Computed values

| Crystal | Symmetry | Case | Method | Result |
|---|---|---|---|---|
| V5Ge3C | P6_3/mcm | - | r²SCAN | best other order less best altermagnet 2.2 meV per magnetic atom |
| Ba3MgTiWO9 | P6_3mc | - | r²SCAN | electron polaron mass 3.5 m_e; hole Frohlich coupling 5.37; hole polaron binding 339 meV |
| zirconium(IV) selenide | P6_3mc | at 300 K | r²SCAN+rVV10 | lattice thermal conductivity 7.1 W/(m K); isotopically pure lattice thermal conductivity 7.2 W/(m K); lattice thermal conductivity in 100 nm grains 4.4 W/(m K); lattice thermal diffusivity 4.7 mm²/s; heat capacity weighted anharmonic linewidth percent of frequency 2.1; cubic forces at classical thermal displacements percent of harmonic 18 |
| CaMn2As2 | I4/mmm | - | r²SCAN + spin-orbit coupling | orbital moments (spins along c, Mn) 0.018 μB; orbital moments (spins along a, Mn) 0.015 μB |
| NiPd4Cu | P4/mmm | - | r²SCAN + spin-orbit coupling | magnetic anisotropy constant -0.34 MJ/m³; magnetic anisotropy energy -0.18 meV per magnetic atom |
| WMnIr6 | P4/mmm | - | r²SCAN + spin-orbit coupling | orbital moments (spins along c, W) 0.003 μB |
| V2RhIr | Cmmm | - | r²SCAN + spin-orbit coupling | magnetic anisotropy constant 0.080 MJ/m³; magnetic anisotropy energy 0.027 meV per magnetic atom |
| IrMoSe4 | P1 | - | r²SCAN+rVV10 | net magnetic moment 0.0 μB/atom |